Computed values

Formula; System; Theory; Remark; Result
reaction MoCpCl2* → MoCpCl* + Cl* on Mo(110); -; harmonic transition-state theory on r²SCAN+rVV10//rev-vdW-DF2; "the same calculation in rev-vdW-DF2 missed its lab check on barriers; an adsorbate's ring lies on the surface, and has nearly left its metal; the saddle has no imaginary mode on a rigid slab; the saddle is mainly another motion than the bond's breaking"; 300 °C reverse rate constant per site at unit coverages, log10(k/s⁻¹) 3.5
reaction Ir(C2H4)2(Cp)* + O* → Ir(C2H4)2* + cyclo[CH(O)CHCHCHCH]* on Ir(100); -; harmonic transition-state theory on optB88-vdW//rev-vdW-DF2; "the same calculation in rev-vdW-DF2 missed its lab check on barriers; a bond is so stretched that an adsorbate may be little more than its pieces; the path may rise further; only an estimate, as no saddle converged"; 300 °C reverse rate constant per site at unit coverages, log10(k/s⁻¹) -17.7
reaction Ru(C2H5)Cp(CO)2* + O* → Ru(C2H4)Cp(CO)2* + OH* on Ru(10-15); -; harmonic transition-state theory on optB88-vdW//rev-vdW-DF2; "the same calculation in rev-vdW-DF2 missed its lab check on barriers; an adsorbate's ring lies on the surface, and has nearly left its metal"; 300 °C reverse rate constant per site at unit coverages, log10(k/s⁻¹) -14.5
the reaction HCOOH* → HCO* + OH* on Rh(111) precovered with 1.9 (Cp) per nm²; 1.57 nm² cell; harmonic transition-state theory on RPBE//rev-vdW-DF2; -; 300 °C reverse rate constant per site at unit coverages, log10(k/s⁻¹) 8.2
SiH2Cl2* → SiHCl2* + H* on Ni/Si-terminated NiSi(111) with 0.6 iPr-dad per nm²; 1.54 nm² cell, iPr-dad: 1,4-diisopropyl-1,4-diazabutadiene; harmonic transition-state theory on RPBE//rev-vdW-DF2; -; "300 °C reverse rate constant per site at unit coverages, log10(k/s⁻¹) -1.7; log10 of the reactive sticking probability at 300 °C, assuming no blocking by the layer -9.6"